Calculated properties

According to DFT-PBEsol, Ni2CuIn2 (P-3m1) (-1.5% biaxial strain in the (0001) plane) has a density of states within about 0.2 eV of the Fermi level of 0.580 states/eV per atom, an energy relative to the unstrained cell of 5.112 meV/atom and a mean in-plane stress, positive in tension of -3.375 GPa.

At the DFT-r2SCAN level, NiPtAgCuGa4 (Pmm2) shows a density of states within about 0.2 eV of the Fermi level of 0.338 states/eV per atom.

At the vdW-DF-cx level, Ir2Mo2Si3Ge (P4mm) shows a density of states within about 0.2 eV of the Fermi level of 0.661 states/eV per atom.

At the r²SCAN+rVV10 level, BaIr2BAs (I4mm) (+1.8% shear strain between [110] and [001]) shows a density of states within about 0.2 eV of the Fermi level of 0.273 states/eV per atom.

According to DFT (LDA), CuNi3S4 (P-43m) has a density of states within about 0.2 eV of the Fermi level of 0.893 states/eV per atom.

At the r²SCAN+SOC level, LaYFe2CSi2 (Cm) (+2.4% uniaxial strain along [010]) shows a density of states within about 0.2 eV of the Fermi level of 0.440 states/eV per atom.

At the WC level, TiAg (Pm-3m) (on the lattice of TiCo) shows a density of states within about 0.2 eV of the Fermi level of 1.526 states/eV per atom and a mean Fermi velocity of 2.864 10⁵ m/s.

According to DFT-PBEsol, FeCo5Ga2 (I4/mmm) (+2% uniaxial strain along [100]) has a density of states within about 0.2 eV of the Fermi level of 0.965 states/eV per atom, a spin polarisation near the Fermi level of -57.69 %, a largest spin moment on one atom of 2.703 μB, an energy relative to the unstrained cell of 2.706 meV/atom and a uniaxial stress, positive in tension of 4.035 GPa.

At the rSCAN level, Sr2TaO4 (I4/mmm) shows a density of states within about 0.2 eV of the Fermi level of 0.358 states/eV per atom.

At the DFT-r2SCAN level, W5Mn (Cmmm) shows a density of states within about 0.2 eV of the Fermi level of 0.573 states/eV per atom, a spin polarisation near the Fermi level of 41.46 % and a largest spin moment on one atom of 2.694 μB.

According to DFT-PBEsol, SrPdNiGa5 (Imm2) (+4.5% shear strain between [100] and [001]) has a density of states within about 0.2 eV of the Fermi level of 0.301 states/eV per atom, an energy relative to the unstrained cell of 4.364 meV/atom and a shear stress of 1.785 GPa.

According to DFT-PBEsol, NbNi7 (P-6m2) has a density of states within about 0.2 eV of the Fermi level of 1.443 states/eV per atom, a shear modulus (Hill average) of 86.53 GPa, a Young's modulus (Hill average) of 230.7 GPa, an elastic constant C11 of 357.2 GPa, an elastic constant C12 of 180.8 GPa and an elastic constant C13 of 148.4 GPa.

According to rMS-RPBEl, ReMoSe4 (Cmmm) has a density of states within about 0.2 eV of the Fermi level of 0.578 states/eV per atom.

At the DFT-r2SCAN level, In2AlNAs2 (P-3m1) shows a density of states within about 0.2 eV of the Fermi level of 0.310 states/eV per atom.

At the DFT-PBEsol level, Fe6MnGe (P4/mmm) shows a density of states within about 0.2 eV of the Fermi level of 1.068 states/eV per atom, a spin polarisation near the Fermi level of 20.50 % and a largest spin moment on one atom of 2.453 μB.

According to DFT-r2SCAN, Y3ScIn4 (Im-3m) has a density of states within about 0.2 eV of the Fermi level of 0.494 states/eV per atom.

According to DFT-r2SCAN, Hg2PbS3 (P-3m1) has a density of states within about 0.2 eV of the Fermi level of 0.120 states/eV per atom.

According to v2-sregTM, HoSH (P-6m2) has a density of states within about 0.2 eV of the Fermi level of 1.735 states/eV per atom, a mean Fermi velocity of 0.429 10⁵ m/s, a spin polarisation near the Fermi level of -96.79 % and a largest spin moment on one atom of 3.881 μB.

At the DFT-r2SCAN level, Mg2Ag3PdAl4 (P1) (+1.6% uniaxial strain along [100]) shows a density of states within about 0.2 eV of the Fermi level of 0.269 states/eV per atom, an energy relative to the unstrained cell of 1.525 meV/atom and a uniaxial stress, positive in tension of 1.472 GPa.

At the DFT-PBEsol level, SrCoHgGa2 (P4/mmm) shows a density of states within about 0.2 eV of the Fermi level of 0.595 states/eV per atom.

At the vdW-DF2 level, Ca3LaTe4 (Cmmm) (on the lattice of Ca3LaSe4) shows a density of states within about 0.2 eV of the Fermi level of 0.239 states/eV per atom.

According to DFT-PBEsol, Ni2SnSb (P-6m2) (+2.25% biaxial strain in the (11-20) plane) has a density of states within about 0.2 eV of the Fermi level of 0.515 states/eV per atom, a mean Fermi velocity of 6.229 10⁵ m/s, an energy relative to the unstrained cell of 9.141 meV/atom and a mean in-plane stress, positive in tension of 3.711 GPa.

At the SCAN+rVV10 level, PdO2F (C222_1) shows a density of states within about 0.2 eV of the Fermi level of 0.459 states/eV per atom.

At the rev-vdW-DF2 level, rock-salt mercuric sulfide (Fm-3m) shows a density of states within about 0.2 eV of the Fermi level of 0.487 states/eV per atom, a mean Fermi velocity of 5.550 10⁵ m/s and an energy relative to the P3221 structure of 122.0 meV/atom.